Calculated properties

r²SCAN with HSE06 band edges gives amorphous HfO2 with a Pb3Al metal gate (remark: a learned potential made the glass; doubtful) a hole barrier height of 4.122 eV.
r²SCAN with HSE06 band edges gives amorphous SiO2 with a Ti3In metal gate (remark: a learned potential made the glass; doubtful) a hole barrier height of 5.248 eV.
r²SCAN with HSE06 band edges predicts that amorphous Al2O3 with a crystalline W3HfN4 metal gate, with 2 interfacial O atoms per nm² (remark: a learned potential made the glass; doubtful) has a hole barrier height of 2.76 eV.
r²SCAN with HSE06 band edges gives amorphous Al2O3 with a crystalline MoRu metal gate, with 4.5 interfacial O atoms per nm² (remark: a learned potential made the glass; doubtful) a hole barrier height of 3.742 eV.